Q: What does RPBE give for the (110) surface of Cr (Im-3m) (10.1 Å film) (remark: doubtful)?
A: The electron work function is 4.38 eV.
Experiment gives Cr (Im-3m) a work function of 4.6 eV (clean surface).